DFT results

| formula | case | method | remark | result |
|---|---|---|---|---|
| N_O defect in a-In-Ga-Zn-O with a cation ratio of In:Ga:Zn = 10:1:1 | at an O site originally bonded to Ga at 1.84 Å, Ga at 1.86 Å, Zn at 1.94 Å | r2SCAN meta-GGA | a learned potential made the glass; not checked against measurements, and a related check on crystals missed; a single hole may be bound too weakly; one site in one model; includes a lasting rearrangement of the glass | effective correlation energy U 0.39 eV |
| near-interface H interstitial at coherently strained Al0.25Ga0.75N on GaN(0001) | 2.7 Å into the GaN from interface 1, the Ga face, (0001), of GaN against Al0.25Ga0.75N, bonded to 1 N at charge +1, bonded to 3 Ga at charge -1 | HISS | one site in one model; its depth differs with its charge; the same calculation in HSE06 missed its lab check | effective electron correlation energy, U_eff, of the defect in charge state 0 -1.88 eV |
| substitutional N on the O site in amorphous In-Ga-O (In:Ga = 1:2) | at an O site originally bonded to Ga at 1.82 Å, In at 2.10 Å, In at 2.21 Å | DD-PBE0 | a learned potential made the glass; not checked against measurements, and a related check on crystals missed; a single hole may be bound too weakly; one site in one model | effective correlation energy U 0.74 eV |
| substitutional N on the O site in amorphous Ga-Zn-O (Ga:Zn = 2:1) | at an O site originally bonded to Ga at 1.84 Å, Ga at 1.86 Å, Ga at 1.89 Å | HSE06 (relaxed in HSE06) | a learned potential made the glass; not checked against measurements, and a related check on crystals missed; one site in one model | effective correlation energy U 0.36 eV |